Computed values

crystal	space group	case	method	remark	isotropic ¹⁷O hyperfine coupling a [MHz]	axial ¹⁷O hyperfine coupling b (A∥ = a + 2b) [MHz]
ZrHfO4	Pc	nitrogen-yttrium pair (N_O–Y_Hf), polar orthorhombic phase, Hf and Zr in alternate (001) planes, charge +3, spin 1/2, on the O site with 2 Hf and 1 Zr at a mean 2.11 Å, about C1 symmetry, nucleus: O with 1 N at 1.33 Å, 2 Zr at 2.24 to 2.27 Å and 1 Hf at 2.70 Å, 1.33 Å from the atom with the most spin	r2SCAN on HSE06 geometries	in a test radical the isotropic part was over 25% off the all-electron value	-31.7	-37.5